First-principles data

According to HISS, the (100) surface of orthorhombic LaYO3 in Pnma (12.1 Å film) has an ionization energy of 6.6 eV.

At the r2SCAN level, the (1 0 0) orthorhombic Ga4InAs4Sb surface in Imm2, No. 44 (d_slab = 6.2 Å) shows an ionization energy of 4.9 eV.